Calculated properties

crystal & space group & case & functional & remark & result \\
\hline
hydroxylated α-cristobalite SiO₂(101) with 4.9 single silanols per nm² & - & reaction O-V(NMe2)3* + H2O + H2O → O-V(NMe2)2(OH)* + HNMe2 + H2O (co-reactant's ligand exchange; following O-H* + V(NMe2)4 → O-V(NMe2)3* + HNMe2; the grafted V is bonded to one O of the surface), 1.63 nm² cell & r2SCAN+rVV10 & the reference surface isn't in its lowest form; the reference surface relaxed to a lower form & lower bound on the imaginary frequency of the transition state 534 cm-1 \\
HfB₂ & P6/mmm & V_Hf–O complex & RPBE on rescaled r2SCAN geometries & not checked against measurements & base-10 logarithm of the number of vacancies per host atom needed to bind half of the oxygen atoms at 100 °C -26.1; base-10 logarithm of the number of vacancies per host atom needed to bind half of the oxygen atoms at 400 °C -15.0; base-10 logarithm of the number of vacancies per host atom needed to bind half of the oxygen atoms at 800 °C -9.9 \\